With DD-r²SCAN, we obtain for cobalt on a lattice site (Co$_{\mathrm{C}}$) in diamond (carbon) (net magnetization 2 μB (q = -1), 3 μB (q = -2)) (remark: such values missed their lab check) an emission width at 0 K (electron capture at charge -1) of 0.27 eV and an emission width at 0 K (hole capture at charge -2) of 0.25 eV.
With HISS, we obtain for the lithium–sulfur complex (Li$_{\mathrm{i}}$–S$_{\mathrm{O}}$) in α-quartz silicon dioxide (net magnetization 1 μB (q = 0), 0 μB (q = -1)) (remark: one charge is never the lowest (negative U); such values missed their lab check) an emission width at 0 K (hole capture at charge -1) of 0.66 eV.
With r2SCAN meta-GGA, we obtain for the hydrogen–vacancy complex (H$_{\mathrm{i}}$–V$_{\mathrm{O}}$) in baddeleyite-type hafnium dioxide (on O bonded to 4 Hf at 2.20 Å on average, magnetization 0 μB per cell at charge -1 and 1 μB per cell at charge -2) (remark: the host also self-traps holes; such values missed their lab check) an emission width at 0 K (hole capture at charge -2) of 0.45 eV.
Calculations on tantalum at an interstitial site (Ta$_{\mathrm{i}}$) in alpha-aluminium oxide (R$\bar{3}$c) (overall spin moment 2 μB when the defect charge is -1, 1 μB when it is -2, metastable arrangement when it is -1) with DD-r²SCAN (remark: one charge is never the lowest (negative U); such values missed their lab check) yield an emission width at 0 K (electron capture at charge -1) of 0.65 eV and an emission width at 0 K (hole capture at charge -2) of 0.66 eV.
Calculations on the bismuth–bismuth complex (Bi$_{\mathrm{Si}}$–Bi$_{\mathrm{Si}}$) in diamond cubic elemental silicon (Fd$\bar{3}$m) (net magnetization 0 μB (q = +2), 1 μB (q = +1)) with HSE06 hybrid DFT (remark: one charge is never the lowest (negative U); the pair isn't bound at some charges; depends on the cell's size; such values missed their lab check) yield an emission width at 0 K (electron capture at charge +2) of 0.04 eV and an emission width at 0 K (hole capture at charge +1) of 0.04 eV.
With HSE06 hybrid DFT, we obtain for Ta on Hf's site in HfZrO4 (Pc) (net spin 1 μB at charge -2 and 0 μB at charge -3) (remark: one charge is never the lowest (negative U); the host also self-traps holes; such values missed their lab check) an emission width at 0 K (hole capture at charge -3) of 0.38 eV.